[vdW-DF2] RbCuS in P63/mmc: elastic constant C33 = 53.23 GPa, elastic constant C44 = 16.31 GPa, Poisson's ratio νH in the Hill approximation = 0.242, isotropic aggregate VP = 4.034 km s⁻¹, transverse wave speed cT in a polycrystalline solid = 2.353 km s⁻¹, Debye temperature from elastic constants = 263.2 K
[SG4] HfPS in P4/nmm: elastic constant C33 = 217.5 GPa, elastic constant C44 = 71.91 GPa, Poisson's ratio νH in the Hill approximation = 0.303, isotropic aggregate VP = 5.187 km s⁻¹, transverse wave speed cT in a polycrystalline solid = 2.756 km s⁻¹, Debye temperature from elastic constants = 364.8 K
[GGA-PBEsol] Li3ClIBr in Cc: mean atomic volume = 25 Å3/atom
[SevenNet-0 (machine-learned potential)] intermetallic TiNbCu6 in P4/mmm: E_form = 0.0 eV atom⁻¹
[GGA-PBEsol] LaPdZnGe2 in I-4m2: mean atomic volume = 19 Å3/atom
[rVV10] P2Se in P2_1/m, -0.75% biaxial strain in the (001) plane: lowest optical-branch frequency at the BZ center (negative for an imaginary mode) = 62.35 cm⁻¹
[HSE06+D3(BJ)] ScSb3Se4Te2 in Pm: theoretical E_gap = 0.7 eV
[GGA-PBEsol] KAg2SbSe3S in Cm: density = 4.977 g/cc, mean nearest-neighbor separation = 2.544 angstrom, a-axis lattice constant = 9.566 angstrom, unit-cell parameter b = 9.308 angstrom, cell parameter along the c axis = 6.643 angstrom, conventional unit-cell parameter β = 133.3 degrees
[GGA-PBEsol] intermetallic Pd3AgCu2 in P-3m1, +2.4% shear strain between [11-20] and [0001]: lowest optical-branch frequency at the BZ center (negative for an imaginary mode) = 47.98 cm⁻¹
[r²SCAN] BaMgGeSe4 in P4/nbm: lowest optical-branch frequency at the BZ center (negative for an imaginary mode) = 32.70 cm⁻¹, orientationally averaged electronic relative permittivity εr,∞ = 4.583, directionally averaged long-wavelength refractive index = 2.141, birefringence (ne − no) = 0.007
[SCAN+rVV10] La2Te2S in R-3m: mean atomic volume = 35 Å3/atom
[HSE] intermetallic TaMn4Os in F-43m: mean atomic volume = 12 Å3/atom
[optB88-vdW] IrPt2Zn in P4/mmm: mean atomic volume = 15 Å3/atom
[GFN1-xTB (tight binding)] Ga2Al2BAs5 in R3m, +1.5% biaxial strain in the (10-10) plane: strain energy Es = 3.639 meV per atom, mean in-plane stress (negative in compression) = 1.865 GPa
[GGA-PBEsol] Cu2In2SSe3 in C2: E_form = -0.4 eV atom⁻¹
[BEEF-vdW] orthorhombic GeS in Pnma (remark: without LO-TO splitting): maximum zone-center phonon frequency (no LO-TO splitting) = 326 cm⁻¹
[r²SCAN] intermetallic ZrNbAl in P6_3/mmc: density = 6.228 g/cc, mean nearest-neighbor separation = 2.788 angstrom, a-axis lattice constant = 4.812 angstrom, cell parameter along the c axis = 5.614 angstrom, average of the 11 shortest interatomic distances from the Zr site = 2.966 angstrom
[r²SCAN] LuGe2TaO8 in I-4: density = 8.383 g/cc, mean nearest-neighbor separation = 1.831 angstrom, a-axis lattice constant = 4.846 angstrom, cell parameter along the c axis = 10.61 angstrom, average of the 8 shortest interatomic distances from the Lu site = 2.275 angstrom
[DFT-LDA] stannite-type Cu2ZnGeSe4, -2% biaxial strain in the (001) plane: theoretical E_gap = 0.0 eV; vs measured: unstrained Cu2ZnGeSe4 (tetragonal): band gap 1.63 eV
[r²SCAN] WZrGe2 in P-6m2, on the lattice of WTiGe2: mean nearest-neighbor separation = 2.606 angstrom, average of the 12 shortest interatomic distances from the Zr site = 2.887 angstrom
[MACE-MPA-0 (machine-learned potential)] intermetallic TaNi5 in C2/m: mean atomic volume = 12 Å3/atom
[GGA-PBEsol] sodium aluminum hafnium oxide (NaAlHf2O6) in R3: B0 = 158 GPa
[rVV10] tin oxide (SnO) in Pmn2_1, +1% biaxial strain in the (001) plane (remark: without LO-TO splitting): maximum zone-center phonon frequency (no LO-TO splitting) = 462 cm⁻¹
[GGA-PBEsol] SbNO in Cc: mean atomic volume = 20 Å3/atom